Calculated properties

orthorhombic Ni5GeO4(BO3)2 (Pmc21) by r2SCAN+U (remark: the magnetic order is undecided) → magnetic moment 0.11 μB per atom
tetragonal neodymium oxychloride (P4/nmm), wavelength: 160, thickness: 2000, diameter: 50, bias: 3, gap: HSE06, bands: semilocal by AMSET (on r2SCAN's bands) → electron drift mobility in the photodiode 26.3 cm² V⁻¹ s⁻¹, μp in the photodiode 1.9 cm² V⁻¹ s⁻¹
Y2SCl2 (R-3m) by r2SCAN+D4 → ρ 3.87 g/cm^3, formation energy ΔEcp relative to the most competing phases -9 meV atom⁻¹, D(EF) 0.33 per eV per atom
Ra2MgO3 (Immm) by r2SCAN+rVV10 → wavenumber of the softest optical phonon -84 cm^-1, ω_max(Γ) with LO–TO splitting 562 cm^-1